[r2SCAN] the Σ17 (223)[1-10] symmetric tilt grain boundary in diamond-cubic Si (remark: a lower structure may exist; may depend on the cell's size): minimum Si-Si distance = 2.27 angstrom